First-principles data

crystal	symmetry	system	theory	remark	result
MgZr3N	Pmmm, no. 47	-3.6% uniaxial strain along [100]	DFT (LDA)	-	density of states N(E) averaged over approximately E_F ± 0.2 eV 0.711 states/eV per atom
CuAl3	P21/m	-	r²SCAN+SOC	-	density of states N(E) averaged over approximately E_F ± 0.2 eV 0.315 states/eV per atom
Cu3InSb	P-6m2, no. 187	-	DFT (r2SCAN)	-	density of states N(E) averaged over approximately E_F ± 0.2 eV 0.368 states/eV per atom
NaPd3B	P6/mmm, no. 191	-	mBEEF	-	density of states N(E) averaged over approximately E_F ± 0.2 eV 0.210 states/eV per atom
Au3Ag2	C2/m, no. 12	at 8 GPa	DFT (r2SCAN)	-	density of states N(E) averaged over approximately E_F ± 0.2 eV 0.242 states/eV per atom
ScAu5	P-62m	-	rev-vdW-DF2	doubtful: the average over energy may be far from the value at the Fermi level itself, and can even change the other way	density of states N(E) averaged over approximately E_F ± 0.2 eV 0.510 states/eV per atom
NaCl-type ScS	-	+1.2% uniaxial strain along [110]	TPSS	-	density of states N(E) averaged over approximately E_F ± 0.2 eV 0.520 states/eV per atom; ⟨v_F⟩ 7.368 10⁵ m/s
Ba2PdAuP2	P-6m2, no. 187	at 6 GPa	MS-PBEl	doubtful: the average over energy may be far from the value at the Fermi level itself, and can even change the other way	density of states N(E) averaged over approximately E_F ± 0.2 eV 0.184 states/eV per atom
TaRhPt2	P4/mmm, no. 123	-	hybrid DFT (HSE06)	-	density of states N(E) averaged over approximately E_F ± 0.2 eV 0.158 states/eV per atom; ⟨v_F⟩ 4.484 10⁵ m/s
Ca2CuO3	Immm	+2% biaxial strain in the (100) plane, other dimensions held	DFT-PBEsol	-	density of states N(E) averaged over approximately E_F ± 0.2 eV 0.120 states/eV per atom; E_strained − E_unstrained 11.33 meV/atom; mean in-plane stress σ_∥ (positive = tensile) 7.068 GPa
V4RhAu3	I4/mmm, no. 139	-	DFT-PBEsol	-	density of states N(E) averaged over approximately E_F ± 0.2 eV 0.957 states/eV per atom; Hill-averaged shear modulus G_H 107.3 GPa; modulus of elasticity (Hill average) 277.0 GPa; stiffness matrix element C11 419.7 GPa; stiffness matrix element C12 86.77 GPa; stiffness matrix element C13 160.8 GPa
MoCu2Ni	P4/mmm, no. 123	on the lattice of MoRu2Ni	PBEsol+SOC	-	density of states N(E) averaged over approximately E_F ± 0.2 eV 1.147 states/eV per atom; maximum site-projected spin moment 1.196 μB; max. abs. orbital moment on a single atom 0.063 μB
Au3Si	I4/mcm, no. 140	-	DFT (r2SCAN)	-	density of states N(E) averaged over approximately E_F ± 0.2 eV 0.405 states/eV per atom
W3Cr5	P4/mmm, no. 123	-	r²SCAN+rVV10	-	density of states N(E) averaged over approximately E_F ± 0.2 eV 0.561 states/eV per atom
Y4Sn2N	I4/mmm, no. 139	-	hybrid DFT (HSE06)	-	density of states N(E) averaged over approximately E_F ± 0.2 eV 0.726 states/eV per atom
Hf2TaSe4Te2	C2/m	-	rVV10	doubtful	density of states N(E) averaged over approximately E_F ± 0.2 eV 0.407 states/eV per atom
Sc2RhZn	P4/mmm, no. 123	-	hybrid DFT (HSE06)	-	density of states N(E) averaged over approximately E_F ± 0.2 eV 0.299 states/eV per atom
YPd2Sn	Fm-3m	-	LAK	-	density of states N(E) averaged over approximately E_F ± 0.2 eV 0.486 states/eV per atom; ⟨v_F⟩ 5.340 10⁵ m/s
Mg6Ga2N	Fm-3m, no. 225	-	WC	-	density of states N(E) averaged over approximately E_F ± 0.2 eV 0.439 states/eV per atom
YRhIn2	Cmcm	+1.6% biaxial strain in the (100) plane, other dimensions held	DFT (r2SCAN)	-	density of states N(E) averaged over approximately E_F ± 0.2 eV 0.539 states/eV per atom; E_strained − E_unstrained 6.668 meV/atom; mean in-plane stress σ_∥ (positive = tensile) 2.920 GPa
Y2ZrAl6	P6/mmm, no. 191	-	HISS	-	density of states N(E) averaged over approximately E_F ± 0.2 eV 0.256 states/eV per atom
In3AlPSb3	P3m1, no. 156	on the lattice of In3AlPAs3	optB86b-vdW	-	density of states N(E) averaged over approximately E_F ± 0.2 eV 0.111 states/eV per atom
Cu2GeS2Se	Imm2, no. 44	+0.5% biaxial strain in the (001) plane	DFT (r2SCAN)	-	density of states N(E) averaged over approximately E_F ± 0.2 eV 0.042 states/eV per atom; E_strained − E_unstrained 0.291 meV/atom; mean in-plane stress σ_∥ (positive = tensile) 0.470 GPa
In2Ga3As3Bi2	R3m	-	rMS-RPBEl	doubtful: the cell isn't fully relaxed	density of states N(E) averaged over approximately E_F ± 0.2 eV 0.126 states/eV per atom